Calculated properties

crystal & space group & case & functional & remark & result \\
\hline
beta-Ga$_2$O$_3$ & C2/m & B$_\text{i}$ defect & r²SCAN & this charge state isn't settled & shortest B–O separation, defect charge +3 1.49 angstrom; shortest B–O separation, defect charge +1 1.35 angstrom \\
an isolated pair of neutral Y and Re atoms & - & lowest electronic state found & scalar-relativistic r2SCAN & - & HOMO energy at 0.8 Å -4.45 eV; HOMO energy at 0.9 Å -5.57 eV; HOMO energy at 1 Å -5.77 eV; HOMO energy at 1.1 Å -5.42 eV; HOMO energy at 1.2 Å -5.20 eV; HOMO energy at 1.3 Å -4.63 eV \\
amorphous SiO$_2$ surface with OH at an areal density of 4.1 nm⁻² & - & C atom (in CH3; bonded to 3 H, and to Si of the surface) of reacted AlMe3 (split into C2H6Al (on O) and CH3 (on Si)), adsorbed at an areal density of 0.69/nm² & r2SCAN on r2SCAN+rVV10 geometries & one small patch, and a learned potential made the glass; the surface is metastable, as it has a lower form; other products may be lower & ground-state Bader charge of C -0.80 e; Bader charge of C with the core hole (hole charge included) -1.45 e; ΔN$_{Bader}$ of the adsorbate (core-hole state minus ground state, overestimates charge transfer) 0.21 \\
a-WO$_3$ with 4.1 OH/nm² (W native oxide model) & - & HfCl4 adsorbed on a full inhibitor layer of (dimethylamino)trimethylsilane (bound by SiMe3(NMe2) + H* → SiC3H9* + C2H7N; 2.7 per nm²), in-plane cell area 1.46 nm² & HSE06-D3(BJ)//r2SCAN+rVV10 & not checked against measurements; one patch of a glass that a learned potential made & adsorption energy of the intact molecule, negative when bound -0.55 eV \\
near-interface Ga dangling bond with three N back-bonds at SiO$_2$ on both polar faces of Al$_{0.25}$Ga$_{0.75}$N & - & 0.6 Å into the Al0.25Ga0.75N from interface 1, the metal face, (0001), of Al0.25Ga0.75N against SiO2, total charge 0, reaction: Ga• + HCl → Ga-Cl + H & LC-ωPBE & one path at one site in one model; the released atom ends up bonded, not free; an end point may not be fully relaxed; may include a change elsewhere in the stack; the path dips below its start; not checked against measurements & reaction energy (negative = exothermic) -0.66 eV \\
gas-phase ion-pair formation e⁻ + AlCpH → AlH⁺ + Cp⁻ + e⁻ & - & - & ωB97M-V//ωB97X-D3(BJ) & not checked against measurements & thermodynamic energy threshold E$_{thr}$ at 0 K 8.44 eV \\
SiH$_2$SiH$_2$ on CsCl-type RuSi(110) terminated by both Ru and Si & - & - & optB88-vdW//rev-vdW-DF2 & the same calculation in rev-vdW-DF2 missed its lab check; a bond is so stretched that an adsorbate may be little more than its pieces & formation energy relative to SiH$_4$(g) and H$_2$(g) -1.70 eV \\
alpha-GaN & - & W$_\text{Ga}$ defect, net magnetization 0 μB (q = +3), 1 μB (q = +2) & HSE & such values missed their lab check & emission bandwidth at 0 K for electron capture by a center of charge +3 0.43 eV; full width at half maximum of the emission band at 0 K for hole capture at charge +2 0.45 eV \\
polar orthorhombic (Pca21) ZrO2 with Zn on 3.12% of the cation sites and compensating vacancies on 1.56% of the O sites & - & stress-free, one quasi-random Zr31ZnO63 cell, single domain, axis 1 the long one and 3 along the polarization as counted from fluorite & HSE & not checked against measurements & piezoelectric strain coefficient d$_{33}$ -1.1 pm/V; piezoelectric strain coefficient d$_{31}$ -4.4 pm/V; piezoelectric strain coefficient d$_{32}$ -2.8 pm/V; piezoelectric strain coefficient d$_{15}$ -3.9 pm/V; piezoelectric strain coefficient d$_{24}$ 7.4 pm/V; thin-film piezoelectric coefficient d33,f along c, substrate-clamped -3.17 pm/V \\
the reaction CH2CHCH* → CHCHCH* + H* on Ni-terminated δ-Ni2Si(100) (axes b < a < c) & - & - & harmonic transition-state theory on RPBE//rev-vdW-DF2 & - & log10 of the forward rate constant in s⁻¹ at 200 °C 7.2; log10 of the forward rate constant in s⁻¹ at 300 °C 8.3; log10 of the forward rate constant in s⁻¹ at 400 °C 9.0; log10(k$_{rev}$/s⁻¹) at 300 °C, per site at unit coverages 8.4 \\
amorphous In-Ga-Zn oxide (In:Ga:Zn = 1:1:4) & - & O atom (bonded to 2 In, 1 Ga and 1 Zn; 3.54 Å from the defect) at an O vacancy holding one H (charge -1; as H on metal; the missing O was bonded to 1 In and 3 Zn; nearest metals Ga at 1.5 Å, In at 1.8 Å, Zn at 2.5 Å, Zn at 2.6 Å and Zn at 3.3 Å) & LAK on r2SCAN geometries & such values missed their lab check; a learned potential made the glass; metals trap two of the electrons, and in HSE06 such forms are almost never as stable as charge +1 & electric quadrupole coupling constant C_Q of the O-17 nucleus 2.63 MHz \\
amorphous InGaZnO4 (cooled at 270 K/ps) & - & O atom (bonded to 2 In and 1 Ga; 2.94 Å from the defect) at an O vacancy (charge 0; the missing O was bonded to 1 In and 2 Ga; nearest metals Ga at 1.7 Å, In at 2.0 Å, Ga at 2.1 Å, Ga at 3.0 Å and Zn at 3.3 Å) & HSE06 on r2SCAN geometries & such values missed their lab check; a learned potential made the glass & electric quadrupole coupling constant C_Q of the O-17 nucleus 4.25 MHz \\
layered hexagonal (held flat) AlN with B on 8.33% of the cation sites, with the dopants filling adjacent basal planes in turn & - & stress-free, Al44B4N48 cell & HSE06 on r2SCAN+rVV10 geometries & not checked against measurements & total energy relative to the wurtzite structure 287.1 meV per formula unit \\
Ir(111) bearing 3.9 terrace F per nm² & - & etch step *IrF4 + *F → IrF5(g) (the Ir is an adatom, and takes F from the terrace), 1.02 nm² slab cell & r2SCAN+rVV10 & not checked against measurements & activation energy 0.73 eV; E$_a$,rev (from the adsorbed products) 0.46 eV \\
Al_2 on clean Ti-terminated TiN(111) & - & most stable isomer lying flat on the surface & GGA-PBEsol & the program warned about an electronic state; the slab's magnetism may be an artefact & shortest intracluster Al–Al distance 2.57 angstrom; nearest-neighbor distance to a surface Ti atom 2.54 angstrom; sum of the Bader charges of the cluster atoms -0.84 e; net Hirshfeld spin moment of the cluster 0.0 μ_B; cluster adhesion energy referenced to the unrelaxed gas-phase cluster in its supported shape (positive means bound) 6.31 eV \\
clean Cu(111) surface & - & reaction HfCl4 → HfCl3* + Cl* at a full inhibitor layer of benzotriazole (bound by benzotriazole → C6H4N3* + ½ H2; 4.7 per nm²), in-plane cell area 1.48 nm² & r2SCAN+rVV10 & not checked against measurements; from a constrained structure, not a true saddle & saddle-point energy relative to the isolated reactants 1.81 eV; activation barrier relative to the adsorbed state 2.15 eV; shift of the transition-state energy by the inhibitor, inhibited less uninhibited surface, each at its best site 2.92 eV \\
Ti-alloyed polar Pca2₁ HfO$_2$ with Ti on 6.25% of cation sites & - & -3% biaxial strain relative to the polar phase's (001) plane, lowest-energy orientation for this phase, one Hf$_{30}$Ti$_2$O$_{64}$ SQS cell & LDA & not checked against measurements & smallest pseudocubic lattice constant 4.809 angstrom; median of the three pseudocubic lattice parameters 5.015 angstrom; longest pseudocubic lattice constant 5.223 angstrom \\
gaseous PtOCl & - & name: chlorooxoplatinum & ωB97M-V without VV10//ωB97X-D3(BJ) & a ground state's spin is unsure; spin-contaminated & permanent electric dipole moment 0.83 D \\
Pca2₁ HfO$_2$ with 6.25% Y on cation sites, compensated by vacancies on 1.56% of O sites & - & (001) film, -1% epitaxial strain, one Hf$_{30}$Y$_2$O$_{63}$ SQS supercell & r2SCAN+rVV10 & not checked against measurements & mean static dielectric constant at fixed strain 20.3; static dielectric constant normal to the film at fixed strain 21.6; tr(ε$_∞$)/3 4.67; static dielectric constant for E ∥ a (long axis), clamped cell 18.0; static dielectric constant along b at fixed strain 21.2; κ along the polar axis c (static, fixed strain) 21.6 \\
gas-phase reaction Y(dmap)3 → Y(dmap)2 + dmap & - & dmap: 1-dimethylamino-2-propoxo & ωB97M-V//PBE0-D3(BJ) & not checked against measurements; the functionals disagree widely & BDE_298 553.4 kJ/mol; reaction free energy at 298 K and 1 bar 487 kJ/mol; reaction free energy at 500 K and 1 bar 440 kJ/mol; reaction free energy at 700 K and 1 bar 393 kJ/mol \\
single Cu adatom on a free-standing pristine 1T-PtS$_2$ monolayer & - & - & RPBE on r2SCAN+rVV10 geometries & not checked against measurements & activation energy for penetration of the sheet from the site where it lands 2.39 eV \\
electron attachment to an isolated NiBr(NH$_2$) molecule with dissociation into neutral NiBr and the NH$_2$⁻ anion & - & - & ωB97M-V//ωB97X-D3(BJ) & not checked against measurements & thermodynamic energy threshold E$_{thr}$ at 0 K 2.27 eV \\
diamond cubic Si & - & C$_\text{i}$-F$_\text{i}$, charge -1, Cs symmetry, local vibrational mode: the highest of 3 found about its light atoms & RPBE at r2SCAN's lattice & further local modes may be missing & harmonic frequency calculated in the 64-atom host supercell with one k-point 955 cm-1 \\
O-precovered Ru(0001) (0.25 ML, hcp sites, 2×2) & - & surface Ru atom (bonded to H, O and 9 Ru; 1.1 Å below the adsorbate-free surface's top heavy atom; one of 2 alike) beside reacted H2Se (split into HSe (on Ru) and H (on Ru)), adsorbed at an areal density of 0.99/nm² & RPBE ΔSCF on r2SCAN+rVV10 geometries & its lab check passed, but had no case like this; other products may be lower & binding energy E$_b$ of the ruthenium 3d5/2 level with respect to the Fermi energy after calibration to one experimental line 280.05 eV; Ru 3d5/2 CLS relative to the substrate component 0.05 eV \\